## SrBiCuS3 (space group #63)
r²SCAN+rVV10 results
volume: 22.3 Å³ per atom

## CsCl-type GdAg (space group Pm-3m)
DFT-PBE results
formation energy: -0.32 eV per atom